amorphous In-Ga-Zn-O (In:Ga:Zn = 1:3:2), O atom (bonded to 1 Ga and 2 Zn; to 1 Ga and 3 Zn without the defect; 2.96 Å from the defect) at an O vacancy holding two H (charge 0; as two H on metals; the missing O was bonded to 2 Ga and 2 Zn; nearest metals Zn at 1.9 Å, Ga at 2.0 Å, Ga at 2.1 Å, Zn at 2.4 Å and Zn at 3.4 Å) by r²SCAN (remark: not checked against measurements; a learned potential made the glass; with the core hole its sign may differ) → O 1s binding energy shift in the initial-state approximation, relative to the O mean in the pristine film -0.56 eV, initial-state O 1s core-level shift (CLS) from the same atom's binding energy in the pristine structure -0.13 eV
amorphous indium-zinc oxide (2:1 In:Zn), O atom (bonded to 1 In and 2 Zn; 3.43 Å from the defect) at interstitial H (charge -1; as a hydroxyl; nearest metals Zn at 2.5 Å, Zn at 2.7 Å, In at 2.7 Å, In at 3.0 Å and In at 3.0 Å) by r²SCAN (remark: not checked against measurements; a learned potential made the glass; the structure isn't a minimum in HSE06; it may ionize in a larger cell; metals trap two of the electrons, and in HSE06 such forms are almost never as stable as charge +1; includes a lasting rearrangement of the glass; without the cell's charged background, about 0.2 eV higher per unit of positive charge; with the core hole its sign may differ) → O 1s binding energy shift in the initial-state approximation, relative to the O mean in the pristine film -0.05 eV, initial-state O 1s core-level shift (CLS) from the same atom's binding energy in the pristine structure 0.10 eV
amorphous In-Ga-Zn-O (In:Ga:Zn = 4:1:1), O atom (bonded to 4 In; to 5 In without the defect; 3.26 Å from the defect) at an O vacancy (charge 0; the missing O was bonded to 3 In and 2 Zn; nearest metals In at 1.5 Å, In at 2.3 Å, In at 2.4 Å, Zn at 2.4 Å and Zn at 2.5 Å) by r²SCAN (remark: not checked against measurements; a learned potential made the glass; with the core hole its sign may differ) → O 1s binding energy shift in the initial-state approximation, relative to the O mean in the pristine film -0.24 eV, initial-state O 1s core-level shift (CLS) from the same atom's binding energy in the pristine structure -0.34 eV
amorphous In-Ga-Zn-O (In:Ga:Zn = 1:4:1), O atom (bonded to 1 In and 3 Ga; 3.05 Å from the defect) at interstitial H (charge -1; as a hydroxyl; nearest metals Ga at 2.4 Å, Ga at 2.6 Å, Zn at 2.7 Å, Ga at 2.8 Å and In at 3.0 Å) by r²SCAN (remark: not checked against measurements; a learned potential made the glass; it may ionize in a larger cell; metals trap two of the electrons, and in HSE06 such forms are almost never as stable as charge +1; without the cell's charged background, about 0.2 eV higher per unit of positive charge; with the core hole its sign may differ) → O 1s binding energy shift in the initial-state approximation, relative to the O mean in the pristine film -0.09 eV, initial-state O 1s core-level shift (CLS) from the same atom's binding energy in the pristine structure -0.01 eV
amorphous In-Ga oxide (In:Ga = 1:5), O atom (bonded to 1 In and 2 Ga; 3.39 Å from the defect) at interstitial H (charge -1; as a hydroxyl; nearest metals Ga at 2.4 Å, Ga at 2.6 Å, Ga at 2.7 Å, Ga at 2.7 Å and Ga at 2.8 Å) by r²SCAN (remark: not checked against measurements; a learned potential made the glass; metals trap two of the electrons, and in HSE06 such forms are almost never as stable as charge +1; without the cell's charged background, about 0.2 eV higher per unit of positive charge; with the core hole its sign may differ) → O 1s binding energy shift in the initial-state approximation, relative to the O mean in the pristine film -0.21 eV, initial-state O 1s core-level shift (CLS) from the same atom's binding energy in the pristine structure -0.01 eV
amorphous In$_{2}$O$_{3}$ (a-In$_{2}$O$_{3}$), O atom (bonded to 3 In; 3.03 Å from the defect) at an O vacancy (charge 0; the missing O was bonded to 3 In; nearest metals In at 1.9 Å, In at 2.0 Å, In at 2.3 Å, In at 2.5 Å and In at 3.4 Å) by r²SCAN (remark: not checked against measurements; a learned potential made the glass; it may ionize in a larger cell; includes a lasting rearrangement of the glass; with the core hole its sign may differ) → O 1s binding energy shift in the initial-state approximation, relative to the O mean in the pristine film 0.28 eV, initial-state O 1s core-level shift (CLS) from the same atom's binding energy in the pristine structure 0.37 eV
amorphous In-Ga-Zn-O (In:Ga:Zn = 1:2:1), O atom (bonded to 1 In, 1 Ga and 1 Zn; 3.06 Å from the defect) at an O vacancy holding one H (charge +1; as H on metal; the missing O was bonded to 2 In and 1 Ga; nearest metals Ga at 1.9 Å, In at 2.3 Å, In at 2.3 Å, Zn at 3.0 Å and In at 3.7 Å) by r²SCAN (remark: not checked against measurements; a learned potential made the glass; without the cell's charged background, about 0.2 eV higher per unit of positive charge; with the core hole its sign may differ) → O 1s binding energy shift in the initial-state approximation, relative to the O mean in the pristine film -0.08 eV, initial-state O 1s core-level shift (CLS) from the same atom's binding energy in the pristine structure 0.07 eV
amorphous In-Ga-Zn-O (In:Ga:Zn = 5:1:3), O atom (bonded to 2 In and 1 Ga; 2.55 Å from the defect) at an O vacancy (charge +2; the missing O was bonded to 1 In, 1 Ga and 1 Zn; nearest metals Ga at 1.8 Å, Zn at 2.1 Å, In at 2.4 Å, Zn at 3.3 Å and In at 3.4 Å) by r²SCAN (remark: not checked against measurements; a learned potential made the glass; without the cell's charged background, about 0.2 eV higher per unit of positive charge; with the core hole its sign may differ) → O 1s binding energy shift in the initial-state approximation, relative to the O mean in the pristine film 0.26 eV, initial-state O 1s core-level shift (CLS) from the same atom's binding energy in the pristine structure 0.23 eV
amorphous gallium-zinc oxide (2:1 Ga:Zn), O atom (neighbours Ga at 1.82 Å (which has 4 O), Ga at 1.92 Å (5 O), Ga at 1.94 Å (4 O); 2.7 Å from the defect) at an O vacancy (charge 0; the missing O was bonded to 2 Ga and 1 Zn; nearest metals Zn at 1.5 Å, Ga at 1.6 Å, Ga at 1.8 Å, Ga at 3.1 Å and Ga at 3.3 Å) by r²SCAN (remark: not checked against measurements; a learned potential made the glass; with the core hole its sign may differ) → O 1s binding energy shift in the initial-state approximation, relative to the O mean in the pristine film 0.00 eV, initial-state O 1s core-level shift (CLS) from the same atom's binding energy in the pristine structure -0.43 eV
amorphous In-Ga-Zn-O (In:Ga:Zn = 1:1:2), O atom (bonded to 2 In and 2 Zn; 2.61 Å from the defect) at an O vacancy (charge +2; the missing O was bonded to 4 In; nearest metals In at 2.3 Å, In at 2.4 Å, In at 2.4 Å, Zn at 2.8 Å and In at 3.3 Å) by r²SCAN (remark: not checked against measurements; a learned potential made the glass; includes a lasting rearrangement of the glass; without the cell's charged background, about 0.2 eV higher per unit of positive charge; with the core hole its sign may differ) → O 1s binding energy shift in the initial-state approximation, relative to the O mean in the pristine film 0.05 eV, initial-state O 1s core-level shift (CLS) from the same atom's binding energy in the pristine structure -0.06 eV
amorphous gallium-zinc oxide (1:1 Ga:Zn), O atom (bonded to 2 Ga and 2 Zn; 3.68 Å from the defect) at interstitial H (charge -1; as a hydroxyl; nearest metals Ga at 2.4 Å, Zn at 2.5 Å, Zn at 2.5 Å, Ga at 2.8 Å and Ga at 3.0 Å) by r²SCAN (remark: not checked against measurements; a learned potential made the glass; metals trap two of the electrons; without the cell's charged background, about 0.2 eV higher per unit of positive charge; with the core hole its sign may differ) → O 1s binding energy shift in the initial-state approximation, relative to the O mean in the pristine film 0.43 eV, initial-state O 1s core-level shift (CLS) from the same atom's binding energy in the pristine structure 0.09 eV
amorphous In-Ga-Zn-O (In:Ga:Zn = 2:1:1), O atom (bonded to 3 In; 3.58 Å from the defect) at an O vacancy with one H 2.9 Å away (charge -1; as H on metal; the missing O was bonded to 2 In, 1 Ga and 1 Zn; the metals nearest to the vacant site are Ga at 1.6 Å, In at 1.9 Å, Zn at 2.3 Å, In at 2.3 Å and Zn at 3.0 Å) by r²SCAN (remark: not checked against measurements; a learned potential made the glass; it may ionize in a larger cell; metals trap two of the electrons, and in HSE06 such forms are almost never as stable as charge +1; without the cell's charged background, about 0.2 eV higher per unit of positive charge; with the core hole its sign may differ) → O 1s binding energy shift in the initial-state approximation, relative to the O mean in the pristine film -0.61 eV, initial-state O 1s core-level shift (CLS) from the same atom's binding energy in the pristine structure -0.17 eV